Calculations on one impact of a neutral 14.3 eV Xe atom on adsorbate-free Pt(111) (impact at 45° to the surface normal on a slab at 0 K, incoming line at perpendicular distances of 0.89 and 1.11 Å from two uppermost Pt atoms) with r2SCAN molecular dynamics (remark: one trajectory, not a mean) yield a max. Xe depth relative to the highest host atom (positive below, negative above) of -1.77 Å, a projectile–Pt distance of closest approach of 1.95 Å and a max. recoil KE of any Pt slab atom of 6.02 eV.